Calculated properties

GaPd14Te in Amm2, no. 38 was studied in DFT-r2SCAN, where its mean atomic volume equals 15.3 Å3/atom.
Within DFT-r2SCAN, 119Sn Mössbauer spectroscopy of SnAg3P7 in P21/m, no. 11 is found to have a δ(Sn) relative to CaSnO3 or SnO2 of 1.98 mm/s, a Sn Mössbauer ΔEQ of 1.08 mm/s, a principal component of the electric field gradient at the tin site of -12.6 ×10²¹ V/m² and an EFG asymmetry parameter η at the Sn site of 0.46.
Within DFT-r2SCAN, InIrLa2 in Cmcm, no. 63 is found to have an enthalpy of formation of -0.75 eV atom⁻¹.
Within DFT-r2SCAN, AgCu2Ca5 in I4/mcm, no. 140 (remark: metallic, and in good metals electrons carry most of the heat) is found to have a bulk/shear modulus ratio of 2.20, a P-wave velocity VP of 4.01 km/s, a shear sound velocity of 2.13 km/s, an average elastic wave velocity vm of 2.38 km/s, a θD of 234 K and a κph,min of 0.50 W m-1 K-1.